Calculated properties

DFT-HSE06 run on MgGa2 (space group P63/mmc), (0001) surface, 10.2 Å film finished: theoretical band gap = 0.0 eV
DFT-r2SCAN run on ordered Zn0.5Cd0.5SiAs2 (space group I-4) finished: theoretical band gap = 1.3 eV
HISS+SOC run on Y5TiN6 (space group C2/m), (010) surface, 5.0 Å film finished: theoretical band gap = 0.0 eV
rev-vdW-DF2 run on NiPdF10 (space group P-1) finished: theoretical band gap = 0.0 eV
DFT-PBEsol run on SbAuF6 (space group Immm) finished: theoretical band gap = 0.0 eV
DFT-HSE06 run on Ba2CuO3(100) (space group Immm), slab thickness = 3.8 Å finished: theoretical band gap = 0.0 eV
mBEEF run on CuGaTe2(11-20) (space group P3m1), slab thickness = 8.5 Å finished: theoretical band gap = 0.7 eV [expt.: bulk CuGaTe2 (chalcopyrite, I-42d): band gap = 1.23 eV]
SG4 run on BaAu2GaAl(100) (space group I-4m2), slab thickness = 6.7 Å finished: theoretical band gap = 0.0 eV
N12 run on InGa4N2As3(11-20) (space group R3m), slab thickness = 5.6 Å (remark: doubtful: the cell's symmetry or starting geometry may have kept it from a lower structure) finished: theoretical band gap = 0.6 eV
HISS run on Zr6N6Te2S (space group P-31m) (remark: doubtful) finished: theoretical band gap = 0.5 eV
BLYP run on CsO4Br (space group I4_1/amd) finished: theoretical band gap = 3.7 eV
WC run on SrTe2(100) (space group I4/mcm), slab thickness = 3.5 Å finished: theoretical band gap = 0.8 eV
DFT (LDA) run on Zr2Sb (space group I4/mmm) finished: theoretical band gap = 0.0 eV
PBEsol+DMFT run on FeCoNi (space group Pnma), (001) surface, 7.4 Å film finished: theoretical band gap = 0.0 eV
DFT (LDA) run on KLiZnTe2 (space group C2/m), (100) surface, 12.0 Å film finished: theoretical band gap = 1.6 eV
HISS run on In2Ga3N3As2 (space group Cm) finished: theoretical band gap = 0.0 eV